Computed values

Within HSE, tetragonal Ga₂LaSb [P4/mmm, #123] (remark: doubtful) is found to have an average band velocity magnitude at E_F of 7.739 10⁵ m/s.
Within LDA, rhombohedral AuBa₂Ru [R3m, #160] (remark: doubtful) is found to have an average band velocity magnitude at E_F of 2.901 10⁵ m/s.